Calculated properties

At the r²SCAN level, In₂Pd₃CoSe₆ (P-3m1, trigonal) shows a Co 3d electron count per atom (filled states) of 7.8, a barycentre of the filled part of the Co 3d band referenced to the Fermi energy of -1.63 eV, a Pd 4d electron count per atom (filled states) of 8.9, a barycentre of the filled part of the Pd 4d band referenced to the Fermi energy of -3.78 eV, an In 5s electron count per atom (filled states) of 1.6 and a barycentre of the filled part of the In 5s band referenced to the Fermi energy of -4.54 eV.
At the r²SCAN level, UCuBaS₄ (P2₁/m, monoclinic) shows a Ba 5p electron count per atom (filled states) of 6.0, a barycentre of the filled part of the Ba 5p band referenced to the Fermi energy of -12.94 eV, a Cu 3d electron count per atom (filled states) of 9.6, a barycentre of the filled part of the Cu 3d band referenced to the Fermi energy of -2.74 eV, a U 6d electron count per atom (filled states) of 2.4 and a U 5f electron count per atom (filled states) of 2.9.
According to r²SCAN, Ag₇Mg (Fm-3m, cubic) has an Ag 4d electron count per atom (filled states) of 9.9 and a barycentre of the filled part of the Ag 4d band referenced to the Fermi energy of -4.90 eV.
According to r²SCAN, In₂PdBa₃ (C2/c, monoclinic) has an In 5p electron count per atom (filled states) of 2.9 and a barycentre of the filled part of the In 5p band referenced to the Fermi energy of -1.30 eV.
At the r²SCAN level, Hf4CuGe (I422) shows a Hf 5d electron count per atom (filled states) of 3.1, a barycentre of the filled part of the Hf 5d band referenced to the Fermi energy of -1.55 eV, a Cu 3d electron count per atom (filled states) of 9.6, a barycentre of the filled part of the Cu 3d band referenced to the Fermi energy of -3.62 eV, a Ge 4s electron count per atom (filled states) of 1.3 and a barycentre of the filled part of the Ge 4s band referenced to the Fermi energy of -9.18 eV.
At the r²SCAN level, Rh4GeAs3 (Pm) shows a Rh 4d electron count per atom (filled states) of 8.2, a barycentre of the filled part of the Rh 4d band referenced to the Fermi energy of -3.25 eV, a Ge 4s electron count per atom (filled states) of 1.4, a barycentre of the filled part of the Ge 4s band referenced to the Fermi energy of -9.47 eV, a Ge 4p electron count per atom (filled states) of 2.6 and a barycentre of the filled part of the Ge 4p band referenced to the Fermi energy of -4.19 eV.
According to r²SCAN, GaRh₄Sr₂As₃ (P-4m2, tetragonal) has an As 4s electron count per atom (filled states) of 1.6, a barycentre of the filled part of the As 4s band referenced to the Fermi energy of -11.90 eV, an As 4p electron count per atom (filled states) of 3.7 and a barycentre of the filled part of the As 4p band referenced to the Fermi energy of -4.15 eV.
At the r2SCAN+rVV10 level, VCuK₂Se₄ (Fddd, orthorhombic) shows a K 3p electron count per atom (filled states) of 6.0, a barycentre of the filled part of the K 3p band referenced to the valence band edge E_v of -13.72 eV, a Cu 3d electron count per atom (filled states) of 9.6, a barycentre of the filled part of the Cu 3d band referenced to the valence band edge E_v of -2.23 eV, a V 3d electron count per atom (filled states) of 3.8 and a barycentre of the filled part of the V 3d band referenced to the valence band edge E_v of -2.36 eV.
At the r²SCAN level, PtZrMg₂ (Cmcm, orthorhombic) shows a Zr 4d electron count per atom (filled states) of 3.4, a barycentre of the filled part of the Zr 4d band referenced to the Fermi energy of -2.02 eV, a Pt 5d electron count per atom (filled states) of 9.2 and a barycentre of the filled part of the Pt 5d band referenced to the Fermi energy of -3.99 eV.
According to r²SCAN, Pt₁₀LaSr (Pmmm, orthorhombic) has a La 5d electron count per atom (filled states) of 2.0, a barycentre of the filled part of the La 5d band referenced to the Fermi energy of -3.38 eV, a La 4f electron count per atom (filled states) of 0.2, a barycentre of the filled part of the La 4f band referenced to the Fermi energy of -2.16 eV, a Pt 5d electron count per atom (filled states) of 9.0 and a barycentre of the filled part of the Pt 5d band referenced to the Fermi energy of -3.25 eV.
According to r²SCAN, GaRh₅Ca₂Ge₂ (P4/mbm, tetragonal) has a Rh 4d electron count per atom (filled states) of 8.5, a barycentre of the filled part of the Rh 4d band referenced to the Fermi energy of -2.46 eV, a Ga 4s electron count per atom (filled states) of 1.2, a barycentre of the filled part of the Ga 4s band referenced to the Fermi energy of -6.97 eV, a Ga 4p electron count per atom (filled states) of 2.2 and a barycentre of the filled part of the Ga 4p band referenced to the Fermi energy of -3.09 eV.
According to r2SCAN+rVV10, SnK₅Sb₃ (P2₁/c, monoclinic) has a K 3p electron count per atom (filled states) of 6.0, a barycentre of the filled part of the K 3p band referenced to the valence band edge E_v of -14.69 eV, a Sn 5s electron count per atom (filled states) of 1.4, a barycentre of the filled part of the Sn 5s band referenced to the valence band edge E_v of -7.45 eV, a Sn 5p electron count per atom (filled states) of 2.5 and a Sb 5s electron count per atom (filled states) of 1.7.
At the r²SCAN level, NiMoHf₂ (P4/mmm, tetragonal) shows a Hf 5d electron count per atom (filled states) of 3.0, a barycentre of the filled part of the Hf 5d band referenced to the Fermi energy of -2.17 eV, a Mo 4d electron count per atom (filled states) of 5.5, a barycentre of the filled part of the Mo 4d band referenced to the Fermi energy of -1.68 eV, a Ni 3d electron count per atom (filled states) of 8.8 and a barycentre of the filled part of the Ni 3d band referenced to the Fermi energy of -2.20 eV.
At the r²SCAN level, SnAl₄Zn₃Ba₂ (P-4m2, tetragonal) shows a Sn 5s electron count per atom (filled states) of 1.3, a barycentre of the filled part of the Sn 5s band referenced to the Fermi energy of -7.81 eV, a Sn 5p electron count per atom (filled states) of 3.1 and a barycentre of the filled part of the Sn 5p band referenced to the Fermi energy of -3.28 eV.
At the r²SCAN level, Sc₄SrO₆ (Cmcm, orthorhombic) shows a Sc 3d electron count per atom (filled states) of 1.5, a barycentre of the filled part of the Sc 3d band referenced to the Fermi energy of -5.04 eV, an O 2p electron count per atom (filled states) of 5.0 and a barycentre of the filled part of the O 2p band referenced to the Fermi energy of -6.34 eV.
According to r²SCAN, HfZr6Rh2 (C2/m) has a Hf 5d electron count per atom (filled states) of 2.9, a barycentre of the filled part of the Hf 5d band referenced to the Fermi energy of -2.18 eV, a Zr 4d electron count per atom (filled states) of 3.1, a barycentre of the filled part of the Zr 4d band referenced to the Fermi energy of -1.72 eV, a Rh 4d electron count per atom (filled states) of 8.3 and a barycentre of the filled part of the Rh 4d band referenced to the Fermi energy of -3.12 eV.
At the r²SCAN level, Ba₃Pb₂B₃O₉Br (C222₁, orthorhombic) shows a B 2p electron count per atom (filled states) of 1.1, a barycentre of the filled part of the B 2p band referenced to the valence band edge E_v of -4.54 eV, an O 2p electron count per atom (filled states) of 5.1, a barycentre of the filled part of the O 2p band referenced to the valence band edge E_v of -2.98 eV, a Br 4p electron count per atom (filled states) of 5.6 and a barycentre of the filled part of the Br 4p band referenced to the valence band edge E_v of -2.18 eV.
At the r²SCAN level, LiUN2 (I41/amd) shows a U 6d electron count per atom (filled states) of 1.9, a barycentre of the filled part of the U 6d band referenced to the valence band edge E_v of -4.09 eV, a U 5f electron count per atom (filled states) of 2.6, a barycentre of the filled part of the U 5f band referenced to the valence band edge E_v of -1.87 eV, a N 2p electron count per atom (filled states) of 3.9 and a barycentre of the filled part of the N 2p band referenced to the valence band edge E_v of -3.36 eV.
According to r²SCAN, Pt₂RuTa (I4/mmm, tetragonal) has a Ta 5d electron count per atom (filled states) of 3.8, a barycentre of the filled part of the Ta 5d band referenced to the Fermi energy of -3.56 eV, a Ru 4d electron count per atom (filled states) of 7.3, a barycentre of the filled part of the Ru 4d band referenced to the Fermi energy of -2.75 eV, a Pt 5d electron count per atom (filled states) of 8.8 and a barycentre of the filled part of the Pt 5d band referenced to the Fermi energy of -4.25 eV.
At the r2SCAN+rVV10 level, HgAcCsTe₃ (Cmcm, orthorhombic) shows a Cs 5p electron count per atom (filled states) of 6.0, a barycentre of the filled part of the Cs 5p band referenced to the valence band edge E_v of -8.19 eV, a Hg 5d electron count per atom (filled states) of 9.9, a barycentre of the filled part of the Hg 5d band referenced to the valence band edge E_v of -6.65 eV, an Ac 6d electron count per atom (filled states) of 1.9 and an Ac 5f electron count per atom (filled states) of 0.5.
According to r2SCAN+rVV10, C4H4CuN2O4Re (P21/c) has an O 2p electron count per atom (filled states) of 4.7, a barycentre of the filled part of the O 2p band referenced to the valence band edge E_v of -4.40 eV, a N 2p electron count per atom (filled states) of 3.2, a barycentre of the filled part of the N 2p band referenced to the valence band edge E_v of -6.01 eV, a H 1s electron count per atom (filled states) of 0.6 and a barycentre of the filled part of the H 1s band referenced to the valence band edge E_v of -7.11 eV.
At the r2SCAN+U level, PuLaK₂O₄ (P2/m, monoclinic) shows a K 3p electron count per atom (filled states) of 5.9, a barycentre of the filled part of the K 3p band referenced to the valence band edge E_v of -14.82 eV, a La 5d electron count per atom (filled states) of 1.2, a barycentre of the filled part of the La 5d band referenced to the valence band edge E_v of -3.92 eV, a La 4f electron count per atom (filled states) of 0.2 and a barycentre of the filled part of the La 4f band referenced to the valence band edge E_v of -3.11 eV.
According to r²SCAN, In₄Pd₂MgY (Amm2, orthorhombic) has an In 5p electron count per atom (filled states) of 2.3 and a barycentre of the filled part of the In 5p band referenced to the Fermi energy of -3.01 eV.
At the r²SCAN level, La8ZnSi2 (C2/m) shows a Si 3p electron count per atom (filled states) of 2.8 and a barycentre of the filled part of the Si 3p band referenced to the Fermi energy of -2.08 eV.